{"compound": "dimerized Si(100)-(2×1) slab with one Si–NH₂ and one Si–H bond per dimer (all Si–NH₂ on the same side of the row)", "system": "band of the rock of NH2 bonded to Si (2 modes per cell) at the reacting site after the step N-H* + HfCl4 → N-HfCl3* + HCl, 1.2 nm² supercell", "method": "r2SCAN+rVV10", "remark": "the product may have lower forms", "lowest harmonic normal-mode frequency within the band [cm-1]": 824, "maximum harmonic wavenumber among the band's modes [cm-1]": 829}